Within r2SCAN meta-GGA, cleavage along a (111) plane doped with Mn at Cu sites in copper (Cu) (space group Fm-3m) (6.03 Mn atoms/nm² (1 per 3 primitive surface cells), charge-neutral supercell, cleaved between atomic layers 2.06 Å apart) is found to have a rigid decohesion energy at an opening of 2.2 Å of 2.858 J m-2 and an ideal work of separation (rigid, fully separated) of 3.124 J m-2. Within r²SCAN+rVV10, the band of the Si-O stretch of OH bonded to Si (2 modes per cell) at the reacting site after the step Hf-O-H* + SiH(NMe2)3 → Hf-O-SiH(NMe2)2* + HNMe2 (earlier: HfCl4 binds at O-H and loses Cl as HCl, then H2O replaces the grafted group's Cl with OH, releasing HCl (three times)) on α-cristobalite SiO2(101) with a single-silanol density of 4.9 nm⁻² (A_cell = 1.6 nm²) (remark: the product may have lower forms) is found to have a ⟨d⟩ of the stretching bonds of 1.613 Å, a longitudinal interatomic force constant (Cartesian IFC) of the bond of 28.2 eV/Å² and a share of the assigned vibration in the band of 68 %. Within HSE06 on r²SCAN geometries, a Zn atom (bonded to 4 O; to 5 O without the defect; 3.86 Å from the defect) at an O vacancy holding one H (charge -1; as H on metal; the missing O was bonded to 3 In and 1 Zn; nearest metals In at 2.0 Å, In at 2.1 Å, Zn at 2.4 Å, Zn at 3.2 Å and Zn at 3.2 Å) in amorphous In-Ga-Zn oxide (In:Ga:Zn = 2:1:3) (remark: such values missed their lab check; a learned potential made the glass; it may ionize in a larger cell; metals trap two of the electrons, and in HSE06 such forms are almost never as stable as charge +1; includes a lasting rearrangement of the glass) is found to have a ⁶⁷Zn quadrupolar coupling constant C_Q of 14.9 MHz. The reaction HfH2* + 2 F* → Hf vacancy + HfH2F2(g) at a top Hf atom (originally bonded to 6 F; already out on the surface, 6.3 Å from its lattice site) on fluorinated monoclinic HfO2(-111) surface at a F coverage of 18.3 nm⁻² (reconstructed surface, 1.31 nm² cell) was studied in r²SCAN+rVV10 (remark: not checked against measurements; includes a rearrangement of the surface; the surface has many rebuilt forms, and lower ones may exist; the surface is metastable, as it has a lower form), where its energy change on desorption of the etch product equals 2.85 eV. Within PBEsol on HSE06 geometries, the V_Ge–Ga_Ge center in alpha-germanium (at the measured lattice, charge -2, spin 1/2, about Cs symmetry, nucleus: Ge with 4 Ge at 2.45 to 2.47 Å, 4.3 Å from the atom with the most spin, mean of 2 alike) (remark: probably depends on the cell's size; sensitive to the k-mesh) is found to have a spin-up minus spin-down electron count in the atom's Voronoi cell of 0.028 electrons. Within HSE06-D3(BJ)//r²SCAN+rVV10, the etch step (*N)SiF3 + HF(g) → *NH + SiF4(g) (HF breaking the last Si-N back bond, with a neighbouring group of the surface as the proton's relay; once the site has reacted with 2 HF) on a-Si3N4 with 4.3 NH2/nm² and 4.3 NH/nm² (Si site, reactant r(Si-F) = 1.57, 1.58, 1.59 Å and r(Si-N) = 1.68 Å, rupture of the 1.68 Å bond, A_cell = 1.16 nm²) (remark: not checked against measurements; one patch of a glass that a learned potential made; one site of one small amorphous model; the reference surface relaxed to a lower form; the surface is metastable, as it has a lower form) is found to have an adsorption energy ΔE_ads of the unreacted species (more negative = more strongly bound) of -0.76 eV and an E(separated products) − E(separated reactants) at the best site found of -0.67 eV. the reactant-complex minimum on the gas-phase potential energy surface for the protolysis NbF5 + CH3C(O)OH → Nb(CH3C(O)O)F4 + HF (spin singlet) was studied in PBE0-D3(BJ)//ωB97X-D3(BJ) (remark: not checked against measurements), where its enthalpy at 298 K with respect to the infinitely separated reactants equals -102.3 kJ mol⁻¹. the reaction Ru(tmm)(CO)3* → Ru(CH2C(CH)CH2)(CO)3* + H* on Ru(10-15) precovered with 8.9 O per nm² (1.69 nm² cell, tmm: trimethylenemethane) was studied in RPBE//rev-vdW-DF2 (remark: the layer rearranges into a higher form than its reference, and a lower one may exist; an adsorbed state may be short-lived; the layer has a lower arrangement that the search missed; the search may have missed a lower arrangement of the layer; the barrier may be too low, as DFT didn't follow the whole path), where its E_a from the adsorbed reactant equals 1.36 eV. Within ωB97M-V/SMD//B3LYP-D4, the aqueous cleavage of the Si-O bond of SiF3-OAl(OH)2(H2O) (a cluster model of a silicate of Al) by OH⁻ (3 further explicit waters, etchant at 1 mol/L, associative path) (remark: this method missed its lab check; includes the metal's uptake of water; the metal may hold too few waters; forms with a further bridge, which can be much lower, were left out) is found to have an E_el(reactant complex) − E_el(separated reactants) of -151.2 kJ mol⁻¹, a relative electronic energy of TS1 (Si–O bond forming, separated reactants = 0) of -137.8 kJ mol⁻¹, a ΔE_elec of the first intermediate (adduct) vs. separated reactants of -151.4 kJ mol⁻¹, a ΔE(TS2, 2 H transfers) relative to separated reactants of -127.8 kJ mol⁻¹, an electronic energy of the addition intermediate Int2 relative to the separated-reactant asymptote of -169.4 kJ mol⁻¹ and a third-step (H transfer) transition-state electronic energy relative to the reactants at infinite separation of -140.5 kJ mol⁻¹. An O atom (in C5CrO5; bonded to C, and to Hf of the surface; one of 2 alike) of the adsorbed product of the step Cr(CO)6 → Cr(CO)5* + CO on hydroxylated m-HfO2(-111) with terminal and bridging OH coverages of 2.3 and 2.3 nm⁻² (surface coverage 0.76 nm⁻²) was studied in r²SCAN+rVV10 (remark: the product may have lower forms), where its bonded O–C distance equals 1.17 Å, its r(O_ads–Hf_surf) equals 2.51 Å and its height relative to the topmost heavy atom of the surface before adsorption equals 0.9 Å. Within PBEsol on HSE06 geometries, the H_i–N_O center in hexagonal lanthanum sesquioxide (space group P-3m1) (charge -1, spin 1/2, on the O site with 6 La at a mean 2.73 Å, about C3v symmetry, nucleus: N with 1 H at 1.05 Å and 6 La at 2.67 to 2.83 Å, part of the defect, 1.05 Å from the atom with the most spin) (remark: this charge is never the stable one) is found to have a ¹⁴N Fermi contact hyperfine constant of 2.82 MHz, a ¹⁴N anisotropic hyperfine constant b (A∥ = a + 2b) of 1.56 MHz, an e²Qq/h (¹⁴N) of 2.69 MHz and a spin-up minus spin-down electron count in the atom's Voronoi cell of 0.048 electrons. Within binary-encounter-Bethe (BEB) theory on Hartree-Fock orbitals with an ωB97M-V threshold, gaseous SnCl2(NHMe2) (name: dichloro(dimethylamine)tin) (remark: this method missed its lab check) is found to have a maximum of the total ionization cross section σ_ion(E) for electron collisions of 17.9 Å².